Computed values

formula & space group & case & method & remark & result \\
\hline
alpha-quartz SiO2 & P3221 & Ir on Si's site, charge -1, spin 1, about C2 symmetry, nucleus: Ir with 4 O at 1.94 to 1.95 Å, part of the defect and with the most spin & hybrid DFT (HSE06) & transition-metal guests' couplings missed their lab check; much of the isotropic part may be the PAW potential's error; the PAW potential made test molecules' isotropic parts too large; the orbital term is left out, and may be large; the isotropic part lacks core polarization; in a test radical the isotropic part was over 25% off the all-electron value & ¹⁹³Ir isotropic hyperfine parameter a -68.8 MHz \\
adsorbate-free Pt(111) surface & - & ordered monolayer of the carboxylic acid C9H18O2 (R-COOH → RCOO* + ½ H2, R = octyl), 5 molecules per nm², 1 per cell & rev-vdW-DF2 & this kind of calculation missed its lab check; such tilts were far too large & tail-group tilt (from surface normal) 33 ° \\
pre-reactive complex of the abstraction Ta(CH₃)₃Cl₂ + O → Ta(CH₂)(CH₃)₂Cl₂ + OH in the gas phase & - & triplet & PBE0-D3(BJ)//ωB97X-D3(BJ) & not checked against measurements & ΔH(298 K) relative to separated reactants -268.0 kJ mol⁻¹ \\
N₂H₄* → 2 NH₂* on Cl-precovered Ir(111) (7.8 Cl/nm²) & - & 1.03 nm² cell & optB88-vdW//rev-vdW-DF2 & the same calculation in rev-vdW-DF2 missed its lab check on clean surfaces' barriers; the search may have missed a lower arrangement of the layer; any barrier to entering the layer is left out; the saddle is mainly another motion than the bond's breaking & E_TS relative to the gas-phase reactant -1.15 eV \\